When V_O⁰ (next to 1 In and 2 Ta) in orthorhombic InTaO4 (#65) (periodic cell with 24 atoms) is calculated with hybrid DFT (HSE06), the calculated widest DOS gap near the Fermi level EF is 2.534 eV and the calculated energy of the lowest unoccupied state relative to the highest occupied state is 2.534 eV.
When a neutral Zn vacancy (site 3 of 3) in Hf4NbZn5 (P4/mmm) (40-atom cell) is calculated with DFT (r2SCAN), the mean outward displacement of first-shell atoms from the defect site is -0.048 Å and the maximum change in position of a host atom is 0.098 Å.
We ran MACE-MPA-0 (machine-learned potential) on tetragonal SrAg2Al2 (#139) and found that its elastic stiffness coefficient c44 is 26.91 GPa, its polycrystalline Poisson's ratio ν (Hill average) is 0.335, its speed of sound (longitudinal, polycrystalline) is 3.860 km s⁻¹, its shear sound speed (polycrystalline) is 1.924 km s⁻¹ and its Debye temperature (elastic) is 227.8 K.
When Ge_N (next to 3 Al and 1 In) in tetragonal InAl4N5 (#82) (substitution level 1/20) is calculated with DFT (r2SCAN), the total magnetic moment per cell is 1 μB and the largest local spin magnetic moment μ_spin is 0.232 μB.
We ran DFT (LDA) on In_Sb (site 2 of 3) in delta-Sb2Te (substitution level 1/24) (remark: doubtful: it includes the strain energy of another functional's geometry) and found that its substitution energy is -0.36 eV.
We ran r²SCAN+rVV10 on V_Ca⁰ in monoclinic Ca2CrTaO6 (#12) (periodic cell with 40 atoms) (remark: not the ground state) and found that its total magnetic moment per cell is 10 μB and its largest local spin magnetic moment μ_spin is 2.221 μB.
We ran MS-PBEl on the (100) surface of VPt2Pd6 (Fmmm) (7.7 Å film) (remark: doubtful: it includes the strain energy of another functional's geometry) and found that its surface formation energy is 1.97 J/m2.
When a neutral La vacancy (10-fold site) in La2Cu2P3 (P-1) (28-atom cell) is calculated with DFT (r2SCAN), the density of states within about 0.4 eV of the Fermi energy is 0.436 states/eV per atom.